DFT results

Au4Ag12Te7Se in R3, no. 146
functional: r2SCAN
ΔHf: -0.1 eV per atom

NaCaSb in F-43m
functional: r2SCANh
ΔHf: -1.0 eV per atom

ScYB2O6 in P-1, no. 2
functional: r2SCAN
ΔHf: -3.3 eV per atom

InGe3N5 in P21
functional: r2SCAN
ΔHf: -0.1 eV per atom

Ni3MnY2 in P-3m1, no. 164
functional: r2SCAN
ΔHf: -0.3 eV per atom

AuMgCuO2 in Amm2, no. 38
functional: r2SCAN
ΔHf: -1.5 eV per atom

ReCr2O5 in C2/c, no. 15
functional: r2SCANh
ΔHf: -2.1 eV per atom

Ti5Fe3C in P4/mmm
functional: PBEsol
ΔHf: -0.5 eV per atom